* carbon at the symmetric [1-10] tilt boundary Σ3 (112) of fcc copper, interstitial, 3.19 solute atoms per nm²: r²SCAN minimum C–Cu separation 2.02 Å, Bader-analysis charge state of the carbon solute (negative = electrons gained) -1.03 e, increase in normal expansion over the pure, solute-free grain boundary 0.19 Å